First-principles data

Task: estimate the RPBE//r²SCAN+rVV10 result for the reaction O-SiH2(NHtBu)* + NH3 → O-SiH2(NH2)* + tBuNH2 (co-reactant's ligand exchange; following O-H* + SiH2(NHtBu)2 → O-SiH2(NHtBu)* + tBuNH2; the grafted Si is bonded to one O of the surface) on hydroxylated (101) surface of α-cristobalite SiO$_2$, 4.9 OH nm⁻², all single silanols (1.63 nm² cell) (remark: r2SCAN+rVV10 missed its lab check on barriers; a higher saddle may lie on the way; a lower path may exist).
Answer: activation barrier (from the adsorbed state) 1.23 eV, transition-state energy (relative to the separated reactants) 0.89 eV and overall barrier (largest rise from any state to a later one, desorption included) 1.23 eV

Task: estimate the ωB97M-V//r²SCAN+rVV10 result for the reaction O-H* + SiMe2(NMe2)2 → O-SiMe2(NMe2)* + HNMe2 (first ligand exchange) on monoclinic HfO$_2$(-111) with hydroxyl coverages of 2.3 OH/nm² (terminal) and 2.3 OH/nm² (bridging) (1.31 nm² cell) (remark: r2SCAN+rVV10 missed its lab check on barriers; a higher saddle may lie on the way; a lower path may exist; the barrier may be largely the molecule's release from another site).
Answer: activation barrier (from the adsorbed state) 1.09 eV, transition-state energy (relative to the separated reactants) -0.40 eV and overall barrier (largest rise from any state to a later one, desorption included) 1.09 eV

Task: estimate the RPBE//r²SCAN+rVV10 result for the reaction HBpin → B(pin)* + H* (HBpin = pinacolborane) on bare Mo(110) (1.12 nm² cell) (remark: r2SCAN+rVV10 missed its lab check on barriers).
Answer: activation barrier (from the adsorbed state) 0.06 eV and transition-state energy (relative to the separated reactants) -0.27 eV

Q: What does HSE06-D3(BJ)//r²SCAN+rVV10 give for the reaction HfI4 → HfI3* + I* (opening one of the surface's Si-Si bonds) on H-passivated Si(100)-2×1 with each dimer atom bonded to one H (1.18 nm² cell) (remark: r2SCAN+rVV10 missed its lab check on barriers; a lower path may exist)?
A: The activation barrier (from the adsorbed state) is 2.18 eV and the transition-state energy (relative to the separated reactants) is 1.35 eV.

Q: What does RPBE//r²SCAN+rVV10 give for the etch step (*Ge)GeCl3 → *GeCl + GeCl2(g) (GeCl2 leaving; once the site has reacted with 2 Cl2) on dimer-reconstructed Ge(100)-(2×1) surface with each dimer atom capped by one Cl (1.28 nm² cell) (remark: r2SCAN+rVV10 missed its lab check on barriers; includes the strain of a crowded layer)?
A: The activation barrier is 0.34 eV and the reverse barrier (from the adsorbed products) is 1.05 eV.

Q: What does r²SCAN+rVV10 give for the reaction Si-H + HCl → Si-Cl + H2 of one molecule with one Si-H bond in amorphous SiC:H with a hydrogen content of 42 at.% (simulation cell Si$_{40}$C$_{44}$H$_{60}$) (at the bond with the lowest transition state found) (remark: barely checked against measurements; the glass is a bond-switching model; probably about 0.2 eV too low, to judge by coupled cluster on molecules)?
A: The activation barrier (from the molecule's lowest state beside the bond) is 0.64 eV.

Task: estimate the HSE06-D3(BJ)//r²SCAN+rVV10 result for the reaction AsH3(g) → AsH2* + H* (dissociative adsorption; AsH2 goes to the Ge atom and H to the Sn atom) at the two atoms of one dimer (bare Ge and bare Sn) on clean Ge(001)-(2×1) (2.56 nm² cell) (remark: r2SCAN+rVV10 missed its lab check on barriers).
Answer: activation barrier (from the adsorbed state) 1.04 eV, transition-state energy (relative to the separated reactants) 0.02 eV and reverse barrier 1.51 eV

Task: estimate the optB88-vdW//r²SCAN+rVV10 result for the reaction Hf(MeCp)2Me2 → Hf(MeCp)Me2* + MeCp* (Hf(MeCp)2Me2 = dimethylbis(methylcyclopentadienyl)hafnium) on bare Pt(111) (1.07 nm² cell) (remark: r2SCAN+rVV10 missed its lab check on barriers; a higher saddle may lie on the way; a lower, reacted state exists; crowded by its periodic images; its electronic state is in doubt; the saddle may be that of another motion).
Answer: activation barrier (from the adsorbed state) 0.12 eV

Q: What does optB88-vdW//r²SCAN+rVV10 give for the reaction Ru(dmbd)(CO)3 → Ru(dmbd)(CO)2* + CO (Ru(dmbd)(CO)3 = tricarbonyl(2,3-dimethylbutadiene)ruthenium) on NH$_2$/NH-terminated amorphous Si$_3$N$_4$ (4.3 NH$_2$/nm², 4.3 NH/nm²) (1.16 nm² cell) (remark: r2SCAN+rVV10 missed its lab check on barriers; its edge-sharing tetrahedra may be unusually reactive; one patch of a glass that a learned potential made; the slab has a lower form)?
A: The activation barrier (from the adsorbed state) is 1.68 eV and the transition-state energy (relative to the separated reactants) is 0.76 eV.

Task: estimate the rev-vdW-DF2//r²SCAN+rVV10 result for the reaction [C5H7O2]* + Ru(chd)(CO)3 → [C5H7O2]Ru(chd)(CO)2* + CO (Ru(chd)(CO)3 = tricarbonyl(1,3-cyclohexadiene)ruthenium) at a full inhibitor layer of acetylacetone (enol) (bound by Hacac → C5H7O2* + ½ H2; 3.4 per nm²), less one molecule per cell, on TiN(100) (clean surface) (1.78 nm² cell) (remark: not checked against measurements; from a constrained structure, not a true saddle; its electronic state is in doubt).
Answer: activation barrier (from the adsorbed state) 2.64 eV

Task: estimate the HSE06-D3(BJ)//r²SCAN+rVV10 result for the reaction OH* + EtSH → SEt* + H2O (surface group's replacement) on bixbyite In$_2$O$_3$(111) ALD starting surface with 3.4 bridging hydroxyls (OH) per nm² (1.78 nm² cell) (remark: not checked against measurements; a barrierless path may exist; a higher saddle may lie on the way; the saddle covers only a later part of the step).
Answer: activation barrier (from the start of the path) 0.30 eV, transition-state energy (relative to the separated reactants) -1.17 eV, reverse barrier (from the adsorbed products) 0.49 eV and overall barrier (largest rise from any state to a later one, desorption included) 0.75 eV

Task: estimate the HSE06-D3(BJ)//r²SCAN+rVV10 result for the reaction PH2* → PH* + H* (decomposition of an adsorbed fragment; the group's H moves to a surface Si atom that is two bonds from its site, and its P atom bonds to a surface Si atom that is two bonds from its site) at the two atoms of one dimer (Ge-PH2 and Ge-H) on otherwise clean Si(001)-(2×1) surface (2.36 nm² cell) (remark: r2SCAN+rVV10 missed its lab check on barriers; a bare dimer is flat rather than buckled in some state).
Answer: activation barrier 1.03 eV and reverse barrier 1.33 eV

Q: What does rev-vdW-DF2//r²SCAN+rVV10 give for the reaction O-H* + Mo(NtBu)2(NMe2)2 → O-Mo(NtBu)2(NMe2)* + HNMe2 (Mo(NtBu)2(NMe2)2 = bis(tert-butylimido)bis(dimethylamido)molybdenum) at a full inhibitor layer of acetylacetone (enol) (bound by Hacac + OH* → C5H7O2* + H2O; 3.6 per nm²), less one molecule per cell, on a-Al$_2$O$_3$ with an OH site density of 7.2 sites/nm² (1.11 nm² cell) (remark: not checked against measurements; a lower path may exist; crowded by its periodic images; one patch of a glass that a learned potential made; the slab has a lower form)?
A: The activation barrier (from the adsorbed state) is 2.05 eV.

Q: What does r²SCAN+rVV10 give for the reaction In(CH3)3(g) + H* → In(CH3)2* + CH4(g) (exchange with a surface group; the molecule's C atom bonds to the surface group's H atom, and the rest of the molecule stays on the surface) at a surface N atom on H-covered GaN(000-1) (H on three top atoms in four, 1.05 nm² cell) (remark: not checked against measurements)?
A: The activation barrier (from the adsorbed state) is 1.34 eV, the transition-state energy (relative to the separated reactants) is -0.46 eV and the reverse barrier (from the adsorbed products) is 1.07 eV.

Task: estimate the r²SCAN+rVV10 result for the reaction Si-O + H2 → Si-H + H-O of one molecule with one Si-O bond in Si$_{42}$C$_{10}$O$_{64}$ model of amorphous silicon oxycarbide containing 9 at.% carbon and no hydrogen (at the bond with the lowest transition state found) (remark: barely checked against measurements; the glass is a bond-switching model; probably about 0.2 eV too low, to judge by coupled cluster on molecules).
Answer: activation barrier (from the molecule's lowest state beside the bond) 1.57 eV